Task: estimate the RPA+ on r²SCAN's orbitals result for In-vacancy-assisted migration of In-site Ga in bixbyite indium oxide (q = -3) (remark: this method missed its lab check).
Answer: migration energy for three-dimensional diffusion 1.91 eV

Task: estimate the r²SCAN result for a (02-21)-oriented surface of Ba3CaPdO6 [R-3c] (O-terminated, with BaCa beneath, from the bulk band edges).
Answer: electron affinity (EA) 2.10 eV

Task: estimate the HSE result for a (100)-oriented surface of C20H26CoF8N4O10 [P-1] (H-terminated, with H (out of OH), C, CH, half a layer of H, N, C (out of CH2), N (out of CN), H, half a layer of C4H4, C (out of CN), 2 H (out of CH2), half a layer of H, H, 2 H, O (out of OH), 2 O and F beneath, from the bulk band edges).
Answer: electron affinity (EA) 0.19 eV

Task: estimate the r²SCAN result for a statistically disordered mixed crystal of Mg0.5Ca0.5CN2 [R-3m].
Answer: formation energy per atom -0.87 eV/atom

Q: What does r²SCAN give for a statistically disordered mixed crystal of Nb0.25Mn0.75NiP [Pnma]?
A: The formation energy per atom is -0.70 eV/atom.

Q: What does r²SCAN with HSE06 band edges give for lithium hexafluoroantimonate [R-3] (remark: only lower bounds)?
A: The p-type limit of EF − EV is 0.73 eV.

Task: estimate the r²SCAN result for a (10-11)-oriented surface of Ni2In-type MnPtGa (terminated by half a layer of Mn, with Ga beneath).
Answer: E_vac − EF 4.34 eV

Task: estimate the r²SCAN with HSE06 band edges result for La incorporated on the Ba sublattice in Dion–Jacobson CsBa2Ta3O10 (remark: Its formation energy is below zero at every Fermi level, so either the crystal takes up this defect in bulk, or a competing phase that would limit it isn't listed).
Answer: charge-state transition level (0/+1) referenced to the VBM 3.37 eV and charge-state transition level (0/+1) under the CBM 0.01 eV